Simulation summary

HSE06+D3(BJ) predicts that a Ga substitutional on W (GaW) (next to 6 Se) in NbW3S2Se6 (Imm2) (1 out of 6) has a density of states within about 0.4 eV of the Fermi level of 0.361 states/eV per atom.

DFT-LDA gives a neutral Rh-on-Cr antisite in CrFe4Rh (F-43m) (24-atom cell) (remark: doubtful) a density of states within about 0.4 eV of the Fermi level of 1.158 states/eV per atom, a spin polarisation near the Fermi level of 13.50 %, a net spin moment of the cell of 22.56 μB and a largest spin moment on one atom of 1.862 μB.

HSE06 hybrid DFT predicts that Ag substituting for Zn in Pt2ZnGa2 (P-3m1) (1 in 6) has a density of states within about 0.4 eV of the Fermi level of 0.273 states/eV per atom.

r2SCAN meta-GGA gives a neutral Pt-on-Si antisite (PtSi) (site 3 of 3) in Y2Ir3PtSi4 (P-4m2) (30 atoms/cell) a density of states within about 0.4 eV of the Fermi level of 0.465 states/eV per atom.

r2SCAN meta-GGA gives Al8N4P2SbAs (Pm) a density of states within about 0.4 eV of the Fermi level of 0.158 states/eV per atom.

DFT (PBEsol) gives a Pb substitutional on In (PbIn) (site 1 of 3) in In3Ga3P2Sb4 (Cm) (1 out of 9) a density of states within about 0.4 eV of the Fermi level of 0.155 states/eV per atom.

DFT-LDA predicts that Si substituting for Cr in TiCr2 (Fd-3m) (1 in 16) has a density of states within about 0.4 eV of the Fermi level of 0.845 states/eV per atom.

DFT (PBEsol) gives Ti3Zn2N (P4_132) a density of states within about 0.4 eV of the Fermi level of 0.889 states/eV per atom, a shear modulus (Hill average) of 102.0 GPa, a Young's modulus (Hill average) of 253.9 GPa, an elastic constant C11 of 290.2 GPa, an elastic constant C12 of 103.2 GPa and an elastic constant C44 of 108.2 GPa.

DFT (PBEsol) gives Yb2InGe2 (P4/mbm) (remark: doubtful: two programs disagree under PBEsol) a density of states within about 0.4 eV of the Fermi level of 4.496 states/eV per atom.

DFT (PBEsol) gives Li4Ti4Pt4AlGa3 (I4mm) a density of states within about 0.4 eV of the Fermi level of 0.467 states/eV per atom.

DFT-LDA gives I substituting for Te (site 2 of 3) in 1T'-TaTe2 (C2/m) (1 in 18) (remark: doubtful: the cells may differ in a second way, such as a distortion that only some of them made, so their differences needn't come from the stated change) a density of states within about 0.4 eV of the Fermi level of 0.398 states/eV per atom.

HSE06 hybrid DFT predicts that a neutral Ti-on-Al antisite in Ti3Mo3Al2 (R32) (32-atom cell) has a density of states within about 0.4 eV of the Fermi level of 0.744 states/eV per atom.

HSE06 hybrid DFT predicts that a neutral Pt vacancy (VPt) (next to 12 Pt) in Pt7Sn (Fm-3m) (32 atoms/cell) has a density of states within about 0.4 eV of the Fermi level of 0.736 states/eV per atom.

HSEsol predicts that a neutral Pt vacancy (site 1 of 2) in Ta2TiPt2Se10 (P1) (30-atom cell) has a density of states within about 0.4 eV of the Fermi level of 0.171 states/eV per atom.

r2SCAN meta-GGA gives B substituting for N in Ti3Zn3N (Fd-3m) (1 in 4) a density of states within about 0.4 eV of the Fermi level of 0.686 states/eV per atom.

GAM predicts that Zr6CoSe2 (P31m) has a density of states within about 0.4 eV of the Fermi level of 0.745 states/eV per atom.

HSE06 hybrid DFT predicts that an In substitutional on Hg (InHg) in ThHg3 (P6_3/mmc) (1 out of 18) has a density of states within about 0.4 eV of the Fermi level of 0.441 states/eV per atom.

DFT (PBEsol) predicts that a neutral Ta vacancy (VTa) (site 3 of 3) in Ta6NbWC8 (Immm) (32 atoms/cell) has a density of states within about 0.4 eV of the Fermi level of 0.320 states/eV per atom.

rSCAN gives IrPtSi (F-43m) a density of states within about 0.4 eV of the Fermi level of 0.277 states/eV per atom.

r2SCAN meta-GGA gives Sc2Co3Cu3Au (Cm) a density of states within about 0.4 eV of the Fermi level of 0.534 states/eV per atom, a spin polarisation near the Fermi level of -24.96 % and a largest spin moment on one atom of 1.613 μB.

HSE06 hybrid DFT gives a neutral Ag interstitial (Ag_i) in SrAg6Zn6 (C2/m) (26 atoms/cell) a density of states within about 0.4 eV of the Fermi level of 0.260 states/eV per atom.

rMS-RPBEl predicts that Ti3Pt4Si4 (C2/m) has a density of states within about 0.4 eV of the Fermi level of 0.477 states/eV per atom.

WC gives 1T-niobium ditelluride (P-3m1) a density of states within about 0.4 eV of the Fermi level of 0.605 states/eV per atom.

HSE12s gives an Al substitutional on Pt (AlPt) (next to 3 Pt and 3 Te) in mitrofanovite Pt3Te4 (1 out of 12) a density of states within about 0.4 eV of the Fermi level of 0.289 states/eV per atom.

MVS predicts that IrNiRu2Cu2 (C2/m) has a density of states within about 0.4 eV of the Fermi level of 1.020 states/eV per atom.

HSE06 hybrid DFT gives InAg8Te6 (P1) (far pair) a density of states within about 0.4 eV of the Fermi level of 0.279 states/eV per atom.

DFT (PBEsol) gives Sc5Ir6Sn (C2/m) a density of states within about 0.4 eV of the Fermi level of 0.316 states/eV per atom.

HSE06 hybrid DFT predicts that a neutral Te vacancy (VTe) (4-fold site) in BaMo6Te8 (R-3) (30 atoms/cell) (remark: doubtful: the average over energy may be far from the value at the Fermi level itself, and can even change the other way) has a density of states within about 0.4 eV of the Fermi level of 0.271 states/eV per atom.

GFN1-xTB (tight binding) predicts that a neutral Se vacancy (VSe) (site 3 of 4) in NaTi5Se8 (C2/m) (28 atoms/cell) (remark: doubtful: it relaxed to a cell whose proportions differ from the given one's by over 8%) has a density of states within about 0.4 eV of the Fermi level of 2.155 states/eV per atom.

HSE06 hybrid DFT predicts that an Al substitutional on Ge (AlGe) (site 1 of 13) in ordered Sn0.5Ge6.5C (Cm) (1 out of 39) has a density of states within about 0.4 eV of the Fermi level of 0.081 states/eV per atom.

r2SCAN meta-GGA gives a neutral Ge vacancy (site 2 of 3) in La2PdCu3Ge4 (P-4m2) (30-atom cell) a density of states within about 0.4 eV of the Fermi level of 0.434 states/eV per atom.

DFT (PBEsol) predicts that a Sr substitutional on Ba (SrBa) in BaCuSn (P4/nmm) (1 out of 8) has a density of states within about 0.4 eV of the Fermi level of 0.610 states/eV per atom.